First-principles data

CaYCo4 [F-43m] by DFT-r2SCAN -> net magnetic moment μ 0.82 μ_B/atom
HfTcB2 [Pnma, No. 62] by DFT-r2SCAN -> net magnetic moment μ 0.00 μ_B/atom
Cu2ZnSnTe2Se2 [C2, No. 5] by r²SCAN+rVV10 -> net magnetic moment μ 0.00 μ_B/atom
Mg2CoCr3S8 [R-3m, No. 166] by DFT-r2SCAN -> net magnetic moment μ 0.00 μ_B/atom
Sr2Au15Sn2 [R-3m, No. 166] by DFT-r2SCAN -> net magnetic moment μ 0.00 μ_B/atom
YFe5B2 [P4/mmm, No. 123] by DFT-r2SCAN (remark: the magnetic order is undecided) -> net magnetic moment μ 0.33 μ_B/atom
Ag5Sn3 [Cmcm, No. 63] by DFT-r2SCAN -> net magnetic moment μ 0.00 μ_B/atom
TiNb5C5 [C2/m, No. 12] by DFT-r2SCAN -> net magnetic moment μ 0.00 μ_B/atom
C15b ZrCu5 by DFT-r2SCAN -> net magnetic moment μ 0.00 μ_B/atom
δ-WN [P-6m2] by DFT-PBEsol -> net magnetic moment μ 0.00 μ_B/atom
HfPdSi [Pnma, No. 62] by DFT-r2SCAN -> net magnetic moment μ 0.00 μ_B/atom
RbSnH [P21/m] by r²SCAN+rVV10 -> net magnetic moment μ 0.00 μ_B/atom
Sr3MoO6 [R-3, No. 148] by DFT-HSE06 -> net magnetic moment μ 0.00 μ_B/atom
CoAs2O6 [P-31m, No. 162] by r²SCAN+U -> net magnetic moment μ 0.00 μ_B/atom
Ag3PTe4 [Pmn2_1, No. 31] by r²SCAN+rVV10 -> net magnetic moment μ 0.00 μ_B/atom
KPt2In5 [Immm, No. 71] by DFT-r2SCAN -> net magnetic moment μ 0.00 μ_B/atom